Computed values

Within HSE, LiSrP (#187) ((11-20) plane strained biaxially by -2.4%) is found to have a lowest optical phonon at the zone centre (negative if imaginary) of 149.8 cm⁻¹.